Calculated properties

## gas-phase dissociative ionization e⁻ + Ni(CO)3(CNMe) → Ni(CO)2(CNMe) + CO⁺ + 2 e⁻, CNMe: methyl isocyanide
B2GP-PLYP-D3(BJ)//ωB97X-D3(BJ) results
remark: not checked against measurements
thermochemical reaction threshold ΔE(0 K): 15.68 eV

## electron-impact dissociative attachment of VOF gas forming VF and O⁻
CCSD(T)//ωB97X-D3(BJ) results
remark: not checked against measurements; some of this molecule's thresholds have a large triples correction
thermochemical reaction threshold ΔE(0 K): 5.28 eV